DFT results

With HSE, we obtain for neutral V_O (next to 1 Bi and 2 Cu) in copper bismuth oxide (Cu₂Bi₅O₁₂) (C2/m) (38-atom supercell) a density of states within about 0.4 eV of the Fermi level of 0.018 states/eV per atom, a net spin moment of the cell of 4 μB and a largest spin moment on one atom of 1.078 μB.